| compound | case | method | remark | result |
|---|---|---|---|---|
| NH3* dissociation to NH2* + H* at the (10-15) surface of ruthenium | - | r2SCAN+rVV10//rev-vdW-DF2 | not checked against measurements | ΔE_r (each adsorbed species calculated separately) -0.64 eV |
| reaction Co(iPr-amd)* + H* → Co* + HiPr-amd* on Si-terminated CoSi2(111) | HiPr-amd: N,N'-diisopropylacetamidine, iPr-amd: N,N'-diisopropylacetamidinate | optB88-vdW//rev-vdW-DF2 | this method puts whole depositions too far uphill | ΔE_r (each adsorbed species calculated separately) 0.58 eV |
| amorphous HfO2 with 6.7 OH per nm² | reaction [C6H6N]* + HfI4 → I* + [C6H6N]HfI3 at a full inhibitor layer of aniline (bound by aniline + OH* → C6H6N* + H2O; 4.2 per nm²), less one molecule per cell,, 1.19 nm² cell | optB88-vdW//r2SCAN+rVV10 | not checked against measurements; one patch of a glass that a learned potential made | overall reaction energy, separated reactants to separated products 0.23 eV |
| the reaction NbH(Cp)* → Nb(Cp)* + H* on Si-terminated NbSi2(10-12) | - | rev-vdW-DF2 | this method puts whole depositions too far uphill | ΔE_r (each adsorbed species calculated separately) -0.06 eV |
| otherwise H-covered Ge(001)-2×1 at ε∥ = +1.5% | reaction Cl* + H* → HCl(g) (recombinative desorption) at neighbouring atoms of two dimers in one row (Ge-Cl and Ge-H), 2.64 nm² slab cell | RPBE//r2SCAN+rVV10 | not checked against measurements | E_rxn to fully separated products 1.66 eV |
| Cu (111), bare | reaction [C6H6N]* + HfCpCl3 → Cl* + [C6H6N]Hf(C5H5)Cl2 (HfCpCl3 = trichloro(cyclopentadienyl)hafnium) at a full inhibitor layer of aniline (bound by aniline → C6H6N* + ½ H2; 5.4 per nm²), lateral cell area: 1.48 nm² | rev-vdW-DF2//r2SCAN+rVV10 | not checked against measurements; a surface atom is drawn up, over an unknown barrier; the separated products may be too high | overall reaction energy, separated reactants to separated products 1.47 eV |
| amorphous SiO2 with 4.1×10¹⁴ OH/cm² | reaction O-H* + HfCl4 → O-HfCl3* + HCl at a full inhibitor layer of butyl(dimethylamino)dimethylsilane (bound by SiMe2(nBu)(NMe2) + H* → SiC6H15* + C2H7N; 2.1 per nm²), lateral cell area: 1.45 nm² | optB88-vdW//r2SCAN+rVV10 | not checked against measurements; one patch of a glass that a learned potential made; the separated products may be too high; the slab has a lower form | overall reaction energy, separated reactants to separated products -0.09 eV |
| the reaction HCN* → CN* + H* on Ni/Si-terminated NiSi(111) | - | rev-vdW-DF2 | not checked against measurements | ΔE_r (each adsorbed species calculated separately) 0.58 eV |